free sheet of graphene, one impact of a neutral 35 eV Ar atom, incident along the normal, aimed at a point 0.1 Å from the middle of the widest gap between the top atoms, on a line that passes 1.32 Å from C at the top and 1.36 Å from C at the top, slab at 0 K, at the moment of the greatest force on the projectile | r²SCAN (remark: not checked against measurements; one trajectory, not a mean) | potential energy (relative to the slab at rest and the projectile far away) 18.95 eV
clean Pt(111) surface, one impact of a neutral 6.8 eV Xe atom, 45° off-normal incidence, aimed along a line 1.17 Å from one top-layer Pt atom and 1.94 Å from another, substrate temperature 0 K, at the instant of maximum force on the projectile | r2SCAN+rVV10 on r2SCAN geometries (remark: not checked against measurements; one trajectory, not a mean) | potential energy (relative to the slab at rest and the projectile far away) 2.72 eV
clean W(100) surface, one impact of a neutral 25 eV He atom, incident along the normal, on a line that passes 1.46 Å from W at the top and 1.59 Å from W at the top, slab at 0 K, at the moment of the greatest force on the projectile | r²SCAN (remark: not checked against measurements; one trajectory, not a mean) | potential energy (relative to the slab at rest and the projectile far away) 21.21 eV
Mo(110), with half a layer of O in threefold hollows (2×1), one impact of a neutral 25 eV Ar atom, incident along the normal, on a line that passes 0.72 Å from O 1.1 Å above the top and 0.97 Å from Mo 0.1 Å below the top, slab at 0 K, at the moment of the greatest force on the projectile | r²SCAN (remark: not checked against measurements; one trajectory, not a mean) | potential energy (relative to the slab at rest and the projectile far away) 14.12 eV
bare (-111)-oriented monoclinic HfO2 surface, one impact of a neutral 35 eV Ar atom, incident along the normal, aimed at a point 0.1 Å from the highest Hf atom, on a line that passes 1.69 Å from O at the top and 0.10 Å from Hf 0.9 Å below the top, slab at 0 K, at the moment of the greatest force on the projectile | HSE06 on r2SCAN geometries (remark: not checked against measurements; one trajectory, not a mean) | potential energy (relative to the slab at rest and the projectile far away) 28.61 eV
rearranged form of amorphous SiO2 with F, one impact of a neutral 25 eV H atom, incident along the normal, aimed at a point 0.1 Å from the highest Si atom, on a line that passes 0.89 Å from F 0.8 Å above the top and 0.10 Å from Si 0.4 Å below the top, slab at 0 K, at the moment of the greatest force on the projectile | r2SCAN+rVV10 on r2SCAN geometries (remark: not checked against measurements; one trajectory, not a mean; a learned potential made the glass) | potential energy (relative to the slab at rest and the projectile far away) 18.67 eV
clean Cu(111) surface, one impact of a neutral 50 eV Ar atom, at normal incidence, aiming point 0.1 Å from the highest Cu atom, line of incidence 0.10 Å from surface Cu and 1.36 Å from Cu at a depth of 2.1 Å, substrate at 0 K, when the force on the projectile peaks | r²SCAN (remark: not checked against measurements; one trajectory, not a mean) | potential energy (relative to the slab at rest and the projectile far away) 31.79 eV
bare Si(100)-p(2×2) surface with asymmetric dimers, one impact of a neutral 50 eV Ar atom, incident at 55° from the normal, on a line that passes 0.80 Å from Si at the top and 1.31 Å from Si 1.4 Å below the top, slab at 0 K, at the moment of the greatest force on the projectile | RPBE on r2SCAN geometries (remark: not checked against measurements; one trajectory, not a mean) | potential energy (relative to the slab at rest and the projectile far away) 13.53 eV